Calculated properties

r²SCAN+rVV10//rev-vdW-DF2 predicts that cleavage of Si₃H₈* into SiH₃SiHSiH₃* + H* on a tetragonal MoSi₂(112) slab terminated by Si and pre-covered by 1.8 C₆H₆ per nm² (1.65 nm² of surface per periodic cell) (remark: the same calculation in rev-vdW-DF2 missed its lab check on clean surfaces' barriers; an adsorbed state may be short-lived) has an E_TS − E(separately adsorbed products) of 1.46 eV.
DFT (r2SCAN) gives an O atom (bonded to 2 In and 1 Ga; 2.06 Å from the defect) at an O vacancy (charge +2; the missing O was bonded to 2 In and 2 Ga; nearest metals Ga at 2.3 Å, In at 2.3 Å, Ga at 2.4 Å, In at 2.6 Å and Ga at 3.4 Å) in amorphous In-Ga oxide (In:Ga = 3:1) (remark: such values missed their lab check; a learned potential made the glass; includes a lasting rearrangement of the glass) a ¹⁷O quadrupolar coupling constant C_Q of 6.42 MHz and an EFG tensor asymmetry of 0.58.